Calculated properties

crystal	symmetry	functional	result
CeTl2GeSe4	P2/m	r²SCAN with spin–orbit coupling	energy separation of the spin-split valence bands 0.00 meV; valence-band linear Rashba/Dresselhaus spin-splitting coefficient 0.00 eV Å; conduction band spin-splitting energy 0.00 meV; conduction-band spin-splitting coefficient α 0.00 eV Å
phosphorus(V) chloride (PCl5)	C2/m	r²SCAN with spin–orbit coupling	energy separation of the spin-split valence bands 0.00 meV; valence-band linear Rashba/Dresselhaus spin-splitting coefficient 0.00 eV Å; conduction band spin-splitting energy 0.00 meV; conduction-band spin-splitting coefficient α 0.00 eV Å
AuLaOSe	P4bm	r²SCAN with spin–orbit coupling	energy separation of the spin-split valence bands 8 meV; valence-band linear Rashba/Dresselhaus spin-splitting coefficient 0.18 eV Å; conduction band spin-splitting energy 0.00 meV; conduction-band spin-splitting coefficient α 0.16 eV Å
Cu6GeMoS8	F-43m	r²SCAN with spin–orbit coupling	energy separation of the spin-split valence bands 4 meV; valence-band linear Rashba/Dresselhaus spin-splitting coefficient 0.12 eV Å; conduction band spin-splitting energy 0.00 meV
TlNaFr2F6	Fm-3m	r²SCAN with spin–orbit coupling	energy separation of the spin-split valence bands 0.00 meV; valence-band linear Rashba/Dresselhaus spin-splitting coefficient 0.00 eV Å; conduction band spin-splitting energy 0.00 meV; conduction-band spin-splitting coefficient α 0.00 eV Å
Na2SbBr5	C2	r²SCAN with spin–orbit coupling	energy separation of the spin-split valence bands 3 meV; conduction band spin-splitting energy 2 meV
SnAlBrCl4	C2/m	r²SCAN with spin–orbit coupling	energy separation of the spin-split valence bands 0.00 meV; valence-band linear Rashba/Dresselhaus spin-splitting coefficient 0.00 eV Å; conduction band spin-splitting energy 0.00 meV; conduction-band spin-splitting coefficient α 0.00 eV Å
GaSr2O3Br	P4/nmm	r²SCAN with spin–orbit coupling	energy separation of the spin-split valence bands 0.00 meV; valence-band linear Rashba/Dresselhaus spin-splitting coefficient 0.00 eV Å; conduction band spin-splitting energy 0.00 meV; conduction-band spin-splitting coefficient α 0.00 eV Å
Ca3SrGe2	Pmc21	r²SCAN with spin–orbit coupling	energy separation of the spin-split valence bands 6 meV; valence-band linear Rashba/Dresselhaus spin-splitting coefficient 0.14 eV Å; conduction band spin-splitting energy 0.00 meV
bismuth orthovanadate (BiVO4)	C2/c	r²SCAN with spin–orbit coupling	energy separation of the spin-split valence bands 0.00 meV; valence-band linear Rashba/Dresselhaus spin-splitting coefficient 0.00 eV Å; conduction band spin-splitting energy 0.00 meV; conduction-band spin-splitting coefficient α 0.00 eV Å
Ca4ZrTi3Si4O20	P-1	r²SCAN with spin–orbit coupling	energy separation of the spin-split valence bands 0.00 meV; valence-band linear Rashba/Dresselhaus spin-splitting coefficient 0.00 eV Å; conduction band spin-splitting energy 0.00 meV; conduction-band spin-splitting coefficient α 0.00 eV Å
ZnLa2S4	Pnma	r²SCAN with spin–orbit coupling	energy separation of the spin-split valence bands 0.00 meV; valence-band linear Rashba/Dresselhaus spin-splitting coefficient 0.00 eV Å; conduction band spin-splitting energy 0.00 meV; conduction-band spin-splitting coefficient α 0.00 eV Å
Bi2BaF12	P-1	r²SCAN with spin–orbit coupling	energy separation of the spin-split valence bands 0.00 meV; valence-band linear Rashba/Dresselhaus spin-splitting coefficient 0.00 eV Å; conduction band spin-splitting energy 0.00 meV; conduction-band spin-splitting coefficient α 0.00 eV Å
Y2Ba3O5Cl2	I4/mmm	r²SCAN with spin–orbit coupling	energy separation of the spin-split valence bands 0.00 meV; valence-band linear Rashba/Dresselhaus spin-splitting coefficient 0.00 eV Å; conduction band spin-splitting energy 0.00 meV; conduction-band spin-splitting coefficient α 0.00 eV Å
C16H17ClN4OS	P-1	r²SCAN with spin–orbit coupling	energy separation of the spin-split valence bands 0.00 meV; valence-band linear Rashba/Dresselhaus spin-splitting coefficient 0.00 eV Å; conduction band spin-splitting energy 0.00 meV; conduction-band spin-splitting coefficient α 0.00 eV Å
HgSiPH	P3m1	r²SCAN with spin–orbit coupling	energy separation of the spin-split valence bands 0.00 meV; conduction band spin-splitting energy 0.00 meV; conduction-band spin-splitting coefficient α 0.10 eV Å
BeHgS2	Pmn21	r²SCAN with spin–orbit coupling	energy separation of the spin-split valence bands 17 meV; valence-band linear Rashba/Dresselhaus spin-splitting coefficient 0.37 eV Å; conduction band spin-splitting energy 0.00 meV; conduction-band spin-splitting coefficient α 0.06 eV Å
hexahydroborite (Ca[B(OH)4]2·2H2O)	-	r²SCAN with spin–orbit coupling	energy separation of the spin-split valence bands 0.00 meV; valence-band linear Rashba/Dresselhaus spin-splitting coefficient 0.00 eV Å; conduction band spin-splitting energy 0.00 meV; conduction-band spin-splitting coefficient α 0.00 eV Å
C18H16N6	P21/c	r²SCAN with spin–orbit coupling	energy separation of the spin-split valence bands 0.00 meV; valence-band linear Rashba/Dresselhaus spin-splitting coefficient 0.00 eV Å; conduction band spin-splitting energy 0.00 meV; conduction-band spin-splitting coefficient α 0.00 eV Å
KNa2O2H	I4mm	r²SCAN with spin–orbit coupling	energy separation of the spin-split valence bands 0.00 meV; conduction band spin-splitting energy 0.00 meV
CaTlAsCl6	P312	r²SCAN with spin–orbit coupling	energy separation of the spin-split valence bands 0.00 meV; valence-band linear Rashba/Dresselhaus spin-splitting coefficient 0.08 eV Å; conduction band spin-splitting energy 10 meV; conduction-band spin-splitting coefficient α 0.24 eV Å
C20H31N8O11V3Zn2	P1	r²SCAN with spin–orbit coupling	energy separation of the spin-split valence bands 0.00 meV; conduction band spin-splitting energy 0.00 meV
AgPd2S3	P-3m1	r²SCAN with spin–orbit coupling	energy separation of the spin-split valence bands 0.00 meV; valence-band linear Rashba/Dresselhaus spin-splitting coefficient 0.00 eV Å; conduction band spin-splitting energy 0.00 meV; conduction-band spin-splitting coefficient α 0.00 eV Å
melilite-type MgSr2Ge2O7	-	r²SCAN with spin–orbit coupling	energy separation of the spin-split valence bands 0.00 meV; conduction band spin-splitting energy 0.00 meV